Within HSE06 ΔSCF on r2SCAN+rVV10 geometries, a Cl atom (in BClHO; bonded to B) of the adsorbed product of the step O-BCl2* + H2O → O-BCl(OH)* + HCl (earlier: BCl3 binds at O-H and loses Cl as HCl) on α-cristobalite SiO2(101) with 4.9 Q³ silanols/nm² (0.61 nm⁻² coverage) (remark: not checked against measurements; the product may have lower forms) is found to have a Cl 2p3/2 BE shift (reference: Cl attached to B in BCl3 vapor) of -1.10 eV. A Cl atom (bonded to Mo, and to Ru of the surface; one of 2 alike) of intact adsorbed MoCl5 on bare (0001)-oriented ruthenium surface (0.99 nm⁻² coverage) was studied in r2SCAN ΔSCF on r2SCAN+rVV10 geometries (remark: not checked against measurements), where its Cl 2p3/2 XPS chemical shift referenced to Cl bonded to H in the free HCl molecule after addition of the adsorbate-free surface's work function equals -3.70 eV, its Cl 2p3/2 CLS in the initial-state approximation, relative to Cl bonded to H in gas-phase HCl, after addition of the adsorbate-free slab's work function equals 0.64 eV and its core-hole screening part of the Cl 2p3/2 CLS relative to Cl bonded to H in an isolated HCl molecule, with the pre-adsorption surface work function added to the binding energy equals -4.34 eV.